Calculated properties

Formula  Functional  Remark  log10 of the desorption rate constant in s⁻¹ at 200 °C  log10 of the desorption rate constant in s⁻¹ at 300 °C  log10 of the desorption rate constant in s⁻¹ at 400 °C
single I atom bound to the Al termination of γ-TiAl(110)  detailed balance with unit sticking on r2SCAN+rVV10//rev-vdW-DF2  the same calculation in rev-vdW-DF2 missed its lab check on binding energies; the slab's lower magnetic state isn't used  -13.4  -8.7  -5.4